| Compound | System | Functional | Remark | Result |
|---|---|---|---|---|
| isolated neutral Xe–Hg diatomic system | lowest-energy electronic solution found, vs. two non-interacting atoms | scalar-relativistic PBE0 | not checked against measurements | E_int at R = 0.9 Å 584.0 eV; E_int at R = 1 Å 371.3 eV; E_int at R = 1.1 Å 238.8 eV; E_int at R = 1.2 Å 155.9 eV; E_int at R = 1.3 Å 103.6 eV; E_int at R = 1.4 Å 70.02 eV |
| the gas-phase dissociation AuCl(CNMe) → AuCl + CNMe | CNMe: methyl isocyanide | B2GP-PLYP-D3(BJ)//ωB97X-D3(BJ) | not checked against measurements | BDE at 0 K 2.97 eV |
| the gas-phase dissociative electron attachment e⁻ + W(O)H → WO⁻ + H | - | PBE0-D3(BJ)//ωB97X-D3(BJ) | not checked against measurements | thermochemical threshold Eth(0 K) 1.81 eV |
| reaction Ir(CH2CHCCH2)(Cp)* → Ir(Cp)* + CH2CHCCH2* on Ir(211) | - | r2SCAN+rVV10//rev-vdW-DF2 | this method puts whole depositions too far uphill | ΔrE for separately adsorbed species -0.38 eV |
| (0001)-oriented α-Al2O3 with its surface hydroxylated to 15.3 bridging OH per nm² | N atom (in a molecule with no bond to the surface; bonded to 2 H and C; accepting an H bond from O) of intact adsorbed aniline, coverage = 0.73/nm2 | r2SCAN on r2SCAN+rVV10 geometries | - | net Bader charge of the nitrogen atom in the ground state -1.28 e; Bader charge of N with the core hole (hole charge included) -1.23 e; adsorbate Bader electron gain in the core-hole state (overstates charge transfer) 0.07 |
| layered hexagonal phase of AlN with an indium cation fraction of 33.3%, constrained to stay flat | fully relaxed, single Al32In16N48 SQS | r2SCAN+rVV10 | not checked against measurements | unit-cell edge length a 3.426 Å; lattice parameter c 4.491 Å |
| (La, Cl) co-doped anatase TiO2 (2 La_Ti + 2 Cl_O in 8 f.u.) | lowest-energy arrangement identified, zero stress, space group P-1 | HSE06 on r2SCAN+rVV10 geometries | not checked against measurements; the anatase cell is probably only metastable; the anatase cell is partly reconstructed | calculated band gap 4.41 eV |
| gas-phase dissociative ionization e⁻ + BMe2(OH) → BMe(OH) + CH3⁺ + 2 e⁻ | - | CCSD(T)//ωB97X-D3(BJ) | not checked against measurements | thermochemical threshold Eth(0 K) 14.19 eV |